DFT results

1. YPt$_{2}$(111) (Fd$\bar{3}$m)/BeS(110) (F$\bar{4}$3m), coincidence cell 2: r2SCAN+rVV10 (remark: this method failed a lab check: work of separation) work of separation 1.65 J/m²
2. P-6m2 WN(0001) on Pm-3m LiTl(111): r2SCAN+rVV10 work of separation 3.68 J/m², shortest distance across 1.97 Å, contact potential 4.04 eV
3. Ti(0001) (P6$_{3}$/mmc)/SrS(100) (Fm$\bar{3}$m), coincidence cell 2: r2SCAN+rVV10 (remark: this method failed a lab check: work of separation) work of separation 1.15 J/m²
4. RuO$_{2}$(110) (P4$_{2}$/mnm)/HfN(100) (Fm$\bar{3}$m): r2SCAN+rVV10 work of separation 4.14 J/m², shortest distance across 2.05 Å, contact potential 3.34 eV
5. BaO(100) (Fm$\bar{3}$m)/Bi$_{2}$Al$_{4}$O$_{9}$(001) (Pbam): r2SCAN+rVV10 work of separation 0.798 J/m², shortest distance across 2.27 Å, interface dipole -1.67 eV
6. ZrS$_{3}$(001) (P2$_{1}$/m)/Y$_{2}$Ti$_{2}$O$_{7}$(110) (Fd$\bar{3}$m): r2SCAN+rVV10 work of separation 0.343 J/m², shortest distance across 2.86 Å, interface dipole -0.364 eV
7. TiO(20$\bar{1}$) (C2/m)/SrS(100) (Fm$\bar{3}$m), coincidence cell 2: r2SCAN+rVV10 (remark: this method failed a lab check: work of separation) work of separation 0.700 J/m²
8. V$_{2}$B$_{3}$(010) (Cmcm)/MgO(100) (Fm$\bar{3}$m), coincidence cell 2: r2SCAN+rVV10 (remark: this method failed a lab check: work of separation) work of separation 0.828 J/m²
9. Pd$_{2}$B(101) (Pnnm)/AlN(11$\bar{2}$0) (P6$_{3}$mc): r2SCAN+rVV10 (remark: this method failed a lab check: work of separation) work of separation 1.87 J/m²
10. CaF$_{2}$(111) (Fm$\bar{3}$m)/BaAl$_{2}$O$_{4}$(0001) (P6$_{3}$22): r2SCAN+rVV10 work of separation 1.27 J/m², shortest distance across 1.77 Å, interface dipole -0.0472 eV
11. SrTiO$_{3}$(100) (Pm$\bar{3}$m)/CuInSe$_{2}$(110) (I$\bar{4}$2d): r2SCAN+rVV10 work of separation 0.675 J/m², shortest distance across 2.12 Å, interface dipole -2.84 eV
12. Fm-3m NaBr(110) on Immm CsS(101): r2SCAN+rVV10 work of separation 0.361 J/m², shortest distance across 2.86 Å, interface dipole 2.48 eV
13. CdSe(100) (F$\bar{4}$3m)/Ba$_{3}$P$_{4}$(110) (Fdd2): r2SCAN+rVV10 work of separation 1.14 J/m², shortest distance across 2.56 Å, interface dipole 2.67 eV
14. KMgF$_{3}$(100) (Pm$\bar{3}$m)/BaO$_{2}$(001) (I4/mmm), coincidence cell 2: r2SCAN+rVV10 work of separation 0.458 J/m², shortest distance across 2.47 Å, interface dipole 0.430 eV
15. Gd$_{2}$BiO$_{2}$(001) (I4/mmm)/NbN(100) (Fm$\bar{3}$m): r2SCAN+rVV10 work of separation 1.61 J/m², shortest distance across 2.44 Å, contact potential 0.783 eV
16. RuO$_{2}$(101) (P4$_{2}$/mnm)/Te$_{4}$O$_{9}$(0001) (R$\bar{3}$): r2SCAN+rVV10 (remark: this method failed a lab check: work of separation) work of separation 0.415 J/m²
17. AlF$_{3}$(01$\bar{1}$2) (R$\bar{3}$c)/SnO$_{2}$(100) (P4$_{2}$/mnm): r2SCAN+rVV10 work of separation 1.35 J/m², shortest distance across 1.95 Å, interface dipole 2.04 eV
18. AlN(10$\bar{1}$0) (P6$_{3}$mc)/AlInN$_{2}$(100) (Pmc2$_{1}$) [wurtzite (11-20)], coincidence cell 2: r2SCAN+rVV10 work of separation 2.23 J/m², shortest distance across 1.90 Å, interface dipole -0.144 eV
19. SrS(100) (Fm$\bar{3}$m)/AlSb(110) (F$\bar{4}$3m): r2SCAN+rVV10 work of separation 0.526 J/m², shortest distance across 2.37 Å, interface dipole -1.78 eV
20. WSe$_{2}$(0001) (P6$_{3}$/mmc)/ScAlN$_{2}$(100) (Pmc2$_{1}$) [wurtzite (11-20)]: r2SCAN+rVV10 work of separation 0.510 J/m², shortest distance across 2.95 Å, interface dipole 0.571 eV
21. La$_{2}$BiO$_{2}$(103) (I4/mmm)/Rb$_{2}$S(111) (Fm$\bar{3}$m): r2SCAN+rVV10 (remark: this method failed a lab check: work of separation) work of separation 0.409 J/m²
22. SrSnO$_{3}$(010) (Pnma)/CaSnO$_{3}$(01$\bar{1}$2) (R$\bar{3}$): r2SCAN+rVV10 work of separation 2.77 J/m², shortest distance across 2.03 Å, interface dipole 0.626 eV
23. In(001) (I4/mmm)/Ag$_{2}$SiS$_{3}$(001) (P2$_{1}$/c): r2SCAN+rVV10 (remark: this method failed a lab check: work of separation) work of separation 0.613 J/m²
24. MoTe$_{2}$(001) (P2$_{1}$/m)/YPO$_{4}$(100) (I4$_{1}$/amd): r2SCAN+rVV10 (remark: this method failed a lab check: work of separation) work of separation 0.405 J/m²